Formula & Symmetry & Case & Functional & Remark & Result \\
\hline
4H-SiC & - & complex formed by a magnesium substitutional on silicon and a boron substitutional on silicon, 4H polytype, charge -2, spin 1/2, on the quasi-cubic site of Si and the quasi-cubic site of Si, about C1 symmetry, nucleus: C with 4 Si at 1.87 to 1.90 Å, 2.88 Å from the atom with the most spin & DD-PBE0 on HSE06 geometries & - & isotropic ¹³C hyperfine coupling a 12.0 MHz; axial ¹³C hyperfine coupling b (A∥ = a + 2b) 6.48 MHz; net spin on the atom (in its Voronoi cell) 0.056 electrons \\
cubic diamond (C) & - & complex formed by a tin substitutional and a nitrogen substitutional, charge 0, spin 1/2, about Cs symmetry, nucleus: C with 4 C at 1.54 to 1.55 Å, 2.52 Å from the atom with the most spin, mean of 2 alike & r2SCAN on HSE06 geometries & in a test radical the isotropic part was over 25% off the all-electron value & isotropic ¹³C hyperfine coupling a 13.5 MHz; axial ¹³C hyperfine coupling b (A∥ = a + 2b) 1.28 MHz \\
monoclinic ZrO2 & - & complex formed by an yttrium substitutional on zirconium and a carbon substitutional on oxygen, charge 0, spin 1/2, on the O site with 3 Zr at a mean 2.09 Å, about C1 symmetry, nucleus: C with 1 O at 1.44 Å, 2 Zr at 2.15 to 2.25 Å and 1 Y at 2.87 Å, part of the defect and with the most spin & DD-PBE0 on HSE06 geometries & - & isotropic ¹³C hyperfine coupling a 71.1 MHz; axial ¹³C hyperfine coupling b (A∥ = a + 2b) 61.6 MHz; net spin on the atom (in its Voronoi cell) 0.695 electrons \\
beta-Si3N4 & P6_3/m & complex formed by a magnesium substitutional on silicon and a carbon substitutional on silicon, charge -1, spin 1/2, about C1 symmetry, nucleus: C with 3 N at 1.31 to 1.42 Å, part of the defect, 2.65 Å from the atom with the most spin & r2SCAN on HSE06 geometries & in a test radical the isotropic part was over 25% off the all-electron value & isotropic ¹³C hyperfine coupling a 0.12 MHz; axial ¹³C hyperfine coupling b (A∥ = a + 2b) 0.64 MHz \\
β-Ga2O3 & C2/m & C on O's site next to C on O's site, charge +1, spin 1/2, on the O site with 3 Ga at a mean 1.91 Å and the O site with 3 Ga at a mean 1.91 Å, about Ci symmetry, nucleus: C with 1 C at 1.30 Å and 2 Ga at 1.97 to 2.13 Å, part of the defect and with the most spin, mean of 2 alike & HSE & - & isotropic ¹³C hyperfine coupling a -4.92 MHz; axial ¹³C hyperfine coupling b (A∥ = a + 2b) 24.2 MHz; net spin on the atom (in its Voronoi cell) 0.236 electrons; net s spin on the atom (in its PAW sphere) 0.003 electrons; net p spin on the atom (in its PAW sphere) 0.115 electrons \\